RbZnSb (F-43m) was studied in PBEsol, where its lowest optical phonon at the zone centre (negative if imaginary) equals 108.3 cm⁻¹.